interstitial H near the interface of amorphous HfO2 on amorphous SiO2, 5.5 Å into the amorphous HfO2 from interface 2, bonded to 1 O at charge +2, bonded to 3 Hf at charge -1; TASK (remark: one site in one model; shallow levels aren't counted); most stable defect charge state with the Fermi energy at the amorphous HfO2 valence-band edge: 1 e; q(EF = E_CBM), a-HfO2: -1 e
polar Pca2₁ Hf0.5Zr0.5O2 containing Ca on 3.12% of cation sites together with compensating O-site vacancies on 1.56% of O sites, (111) film, +1% biaxial strain, one Zr16Hf15CaO63 SQS; DFT (PBEsol) (remark: not checked against measurements); unit-cell dimension a: 5.265 Å; unit-cell edge b: 5.063 Å; unit-cell edge c: 5.091 Å
amorphous oxide with a metal composition of In:Ga:Zn = 3:1:2, Zn atom (bonded to 4 O; 3.29 Å from the defect) at interstitial H (charge -1; as a hydroxyl; nearest metals Zn at 2.2 Å, In at 2.4 Å, In at 2.6 Å, In at 2.7 Å and Ga at 3.0 Å); r2SCAN meta-GGA (remark: such values missed their lab check; a learned potential made the glass; metals trap two of the electrons, and in HSE06 such forms are almost never as stable as charge +1); ⁶⁷Zn NMR quadrupolar coupling parameter C_Q: 37.7 MHz; electric field gradient asymmetry parameter: 0.62
germanium (100) surface, 2×1 dimer reconstruction, with one hydrogen atom on each dimer atom, reaction Ge-H* + SiH4 → Ge-SiH3* + H2, 1.28 nm² surface unit cell; HSE06-D3(BJ)//r2SCAN+rVV10 (remark: r2SCAN+rVV10 missed its lab check on barriers; other bonds change too); transition-state energy relative to the adsorbed state: 1.83 eV; transition-state energy relative to the separated reactants: 1.51 eV
aqueous reaction TaO(OH)2-NHTaO(OH)2 + F⁻ (Ta–N cleavage, cluster model of an oxidized Ta nitride surface), 1 M etchant, 3 more waters treated explicitly, bond from the metal to the incoming group forms first; LC-ωPBE-D3(BJ)/SMD//B3LYP-D4 (remark: this method missed its lab check; the change with temperature is unreliable; the metal has fewer neighbors than in many solids, so may react far more easily than its film; the metal may hold too few waters; ωB97M-V's barriers on metals are below measured ones; forms with a further bridge, which can be much lower, were left out); log10(k_Eyring/s⁻¹) per bond at 80 °C with 1 mol/L etchant: 4.8
gas-phase ion-pair formation e⁻ + Hf(NMe2)2(OEt) → Hf(NMe2)2⁺ + OEt⁻ + e⁻; ωB97M-V//ωB97X-D3(BJ) (remark: not checked against measurements); thermodynamic threshold energy at 0 K: 9.14 eV
diamond cubic Si in Fd-3m, interstitial Ca, net spin 0 μB at charge +2 and 1 μB at charge +1; DD-r2SCAN (remark: from an extrapolated curve; such barriers missed their lab check, and real ones can be far lower); classical e⁻ capture barrier (CCD curve crossing, q_initial = +2): 1.06 eV
InGaZnO4 in P2/m, monoclinic, complex formed by W incorporated on the In sublattice and Li incorporated on the Zn sublattice, cation-ordered phase, lowest-total-energy configuration at each defect charge; DD-r2SCAN (remark: not checked against measurements); relaxation volume at charge +1, Fermi level at the top of the valence band: -2.7 Å^3; defect relaxation volume in charge state +1 at EF = E_CBM: 1.0 Å^3
alpha-quartz SiO2 in P3221, As on Si's site next to interstitial O, charge +1, C1 symmetry; HSE06 at r2SCAN's lattice; bond length r(O–O) in the defect center: 1.436 Å
zinc-blende GeSi in F-43m, Ba on Si's site; HSE06 hybrid DFT (remark: a further charge may be stable; a charge may not be stable); lowest stable charge state q: -2 e
Co in Fm-3m, C trapped at a vacancy, ferromagnetic, C next to 5 Co; RPBE (remark: rough, from a coarse k-mesh); defect relaxation volume: 0.4 Å^3
polar Pca2₁ ZrO2 containing Sr on 3.12% of cation sites together with compensating O-site vacancies on 1.56% of O sites, (111)-oriented film, ε = -1% (biaxial), one Zr31SrO63 special quasirandom structure, monodomain, x1 along the long cell axis, x3 along P referenced to fluorite; r2SCAN+rVV10 (remark: not checked against measurements); substrate-clamped piezoelectric constant d33,f in the out-of-plane direction: -3.65 pm/V
the product complex of the gas-phase ligand exchange MoO2Br2 + SiH(CH3)3 → MoH(O)2Br + SiBr(CH3)3, singlet; ωB97X-D3(BJ); silicon–bromine distance for the bond that the reaction forms: 2.29 Å; Si-Br Mayer bond order (bond formed by the reaction): 0.88
alpha-Al2O3 in R-3c, rhombohedral, Ga incorporated on the Al sublattice, 1E20 defects/cm3 of charge -2, Ga relaxes away from the ideal site, no phonon scattering by carriers, direction-averaged; PBEsol (partly with r2SCAN force constants) + T-matrix and Boltzmann transport (remark: the same calculation in r2SCAN missed its lab check on dopants that give free carriers; the defect's scattering is probably a little low; may not be converged in the phonon mesh); phonon heat conductivity at a temperature of 200 K: 39.4 W m-1 K-1; phonon heat conductivity at a temperature of 400 K: 19.0 W m-1 K-1; phonon heat conductivity at a temperature of 600 K: 13.2 W m-1 K-1
wurtzite ZnO with Mg on 50% of the cation sites, with the dopants confined to every second basal plane, stress-free, Zn24Mg24O48 cell; HSE06 hybrid DFT (remark: this method missed its lab check); computed Eg (counting any defect levels): 3.53 eV
amorphous In-Ga-Zn oxide (In:Ga:Zn = 1:1:4), O atom (bonded to 1 In and 3 Zn; 3.70 Å from the defect) at interstitial H (charge +1; as a hydroxyl; nearest metals Zn at 2.5 Å, Zn at 2.5 Å, Zn at 2.6 Å, Zn at 2.7 Å and Ga at 3.2 Å); HSE06 on r2SCAN geometries (remark: such values missed their lab check; a learned potential made the glass); ¹⁷O quadrupole coupling constant (C_Q): 1.67 MHz
gaseous Cu(hfac)(vtms), hfac: hexafluoroacetylacetonate, vtms: vinyltrimethylsilane, SiC5H12; ωB97X-D3(BJ); dipole moment μ: 4.08 D
Ta_3 on monolayer h-BN, most stable configuration found, no reaction with the surface; DFT (PBEsol) (remark: the same calculation in r2SCAN+rVV10 missed its lab check); −E_form per atom of the adsorbed cluster, relative to isolated adatoms (positive = stable): 4.18 eV; energy required to detach a single atom from the cluster onto the bare surface as an isolated adatom: 7.36 eV; formation energy per atom relative to the bulk metal: 3.79 eV; binding energy per atom relative to free atoms (positive = bound): 5.14 eV
wurtzite AlN in P63mc, P on Al's site, charge +1, spin 1/2, about Cs symmetry, nucleus: Al with 4 N at 1.86 to 1.93 Å, 3.15 Å from the atom with the most spin, mean of 2 alike; r2SCAN on HSE06 geometries (remark: this charge is never the stable one); ²⁷Al nuclear quadrupole coupling constant (NQCC): 5.24 MHz; site spin magnetisation (Voronoi-cell integration): 0.015 electrons
Bi ad-cluster of 3 atoms on Ru(0001), lowest-energy 2D structure, lying flat; r2SCAN+rVV10; shortest Bi-Bi bond length in the cluster: 3.42 Å; shortest adsorbate–Ru(surface) distance: 2.71 Å; Q_Bader of the cluster: 0.60 e; cluster-projected net spin moment, Hirshfeld scheme: 0.0 μB; E_adh, frozen free-cluster reference (positive = bound): 10.86 eV
LuTl3 in Pm-3m, cubic; PBEsol + Boltzmann transport with electron-phonon scattering (remark: the same calculation in r2SCAN missed its lab check); phonon-limited electrical resistivity at 295 K: 15.9 micro-ohm cm; EMFP at 295 K (ρλ product / phonon-limited resistivity): 6.68 nm
atomic Cl on Si-terminated PtSi(011) (axes b < a < c); rev-vdW-DF2 (remark: this method missed its lab check); ΔE_ads (negative for stable adsorption): -3.82 eV; ΔEf [HCl(g)/H2(g) reference]: -1.54 eV
gas-phase reaction SiH3CH3 → SiHCH3 + H2; RPBE//PBE0-D3(BJ) (remark: the same calculation in ωB97M-V missed its lab check on main-group barriers); activation enthalpy at 298 K (one step): 226.0 kJ/mol
the reaction Ir(C2H4)2* → Ir(C2H4)* + C2H4* on Ir(211); harmonic transition-state theory on optB88-vdW//rev-vdW-DF2 (remark: the same calculation in rev-vdW-DF2 missed its lab check on barriers); log10(kf/s⁻¹) at 200 °C: 11.0; log10(kf/s⁻¹) at 300 °C: 11.3; log10(kf/s⁻¹) at 400 °C: 11.5; log10 kb (s⁻¹ per site, unit coverages) at 300 °C: 4.3
fifth intermediate in the aqueous cleavage of the Si-N bond of Si(NH2)F2-NH2 (a cluster model of silicon nitride) by water (helped by H3PO4), 3 further explicit waters, etchant at 1 mol/L, associative path; at this point: adduct; B3LYP-D4/C-PCM; distance between the central Si and the leaving N: 1.918 Å; new-bond length d(Si–O): 1.620 Å; bond angle between the newly attached and departing groups: 90 °
reaction Al(CH3CH(CH2)CH3)3* → Al(CH3CH(CH2)CH3)2* + CH3CH(CH2)CH3* on Al-terminated θ-CuAl2(001) precovered with 21.9 Cu per nm², 1.83 nm² surface supercell; optB88-vdW//rev-vdW-DF2 (remark: the same calculation in rev-vdW-DF2 missed its lab check on clean surfaces' barriers; the layer has a lower arrangement that the search missed; the layer is metastable); activation energy (Ea) relative to the adsorbed reactant state: 0.24 eV; energy of the activated complex relative to the reactant in the gas phase: -2.09 eV
bare TiN(100), MoO2Cl2 adsorbed on a full inhibitor layer of benzenethiol (bound by PhSH → C6H5S* + ½ H2; 2.8 per nm²), 1.78 nm² cell; r2SCAN+rVV10 (remark: not checked against measurements); non-dissociative adsorption energy (negative if bound): -1.56 eV
amorphous HfO2 surface at a coverage of 6.7 OH per nm², C atom (bonded to 2 O and C, and to O of the surface) of intact adsorbed CF3COOH, θ = 0.84 nm⁻²; PBEsol ΔSCF on r2SCAN+rVV10 geometries (remark: its lab check passed, but had no case like this; one small patch, and a learned potential made the glass; at best metastable, as a reacted form is lower; a bond of the surface opens); C 1s core ionization energy (relative to the vacuum level of the surface with no adsorbate, calibrated using one experimental peak): 293.87 eV
aqueous [Cu(NCS)(H2O)3], distorted tetrahedral, singlet, ligand bound by 1 N; ligand, in any protonation state: thiocyanate; B3LYP-D4/C-PCM with no outer waters; distance from the most positive H to its bonded O atom: 0.970 Å; zero-point energy: 211.8 kJ/mol; coordination number of Cu: 4
Ru(0001)/a-SiO2/Ru(0001) (+1.1 O/nm²), Ru atom (bonded to 11 Ru at 2.55 to 2.75 Å; 2.6 Å from the defect's centre; 2.1 Å into the electrode from the electrode's outer plane) at a Ru vacancy (4.2 Å into the electrode from the electrode's outer plane) in a stack; r2SCAN meta-GGA (remark: one small model of the interface); Ru Bader charge (ground state): 0.07 e
surface-bound Mo((CH3)3CN) on molybdenum (321); r2SCAN+rVV10//rev-vdW-DF2 (remark: the same calculation in rev-vdW-DF2 missed its lab check); ΔE_form (ref. Mo(s), CH4(g), NH3(g), H2(g)): 1.46 eV
Σ5 (001) twist grain boundary in fcc Au; r2SCAN meta-GGA (remark: not checked against measurements); work of separation W_sep to relaxed, clean crystal surfaces: 1.79 J/m²; Griffith work of fracture of the perfect crystal on the boundary planes: 2.10 J/m²